Computed values

We ran r²SCAN on TaNbO2N2 in C2/m and found that its net magnetization is 0.00 Bohr magnetons per atom.

When Mn3FeSi4 in R3 is calculated with r²SCAN, the net magnetization is 0.90 Bohr magnetons per atom.

We ran r²SCAN on YNi2Al5 in Immm and found that its net magnetization is 0.00 Bohr magnetons per atom.

We ran r2SCAN+rVV10 on CaC2 in I4/mmm and found that its net magnetization is 0.00 Bohr magnetons per atom.

We ran r²SCAN on ScHf in P-6m2 (remark: the magnetic order is undecided) and found that its net magnetization is 0.11 Bohr magnetons per atom.

We ran r2SCAN+rVV10 on Sr3Si2As4 in C2/c and found that its net magnetization is 0.00 Bohr magnetons per atom.

When KY3F10 in Fm-3m is calculated with r²SCAN, the net magnetization is 0.00 Bohr magnetons per atom.

When dinickel boride in I4/mcm is calculated with r²SCAN, the net magnetization is 0.00 Bohr magnetons per atom.

We ran r²SCAN on SiN2 in Pa-3 and found that its net magnetization is 0.00 Bohr magnetons per atom.

We ran r²SCAN on Zr2Ni2Si3 in Cmcm and found that its net magnetization is 0.00 Bohr magnetons per atom.

When Sc7SiS5 in Cmcm is calculated with r²SCAN, the net magnetization is 0.00 Bohr magnetons per atom.

When Sc3PbN in Pm-3m is calculated with r²SCAN, the net magnetization is 0.00 Bohr magnetons per atom.

We ran r²SCAN on L10 PdAg in P4/mmm and found that its net magnetization is 0.00 Bohr magnetons per atom.

When diplatinum silicide in I4/mmm is calculated with r²SCAN, the net magnetization is 0.00 Bohr magnetons per atom.

We ran r²SCAN on RbInO2 in R-3m and found that its net magnetization is 0.00 Bohr magnetons per atom.

We ran r²SCAN on Ca2Sn3O8 in C2/m and found that its net magnetization is 0.00 Bohr magnetons per atom.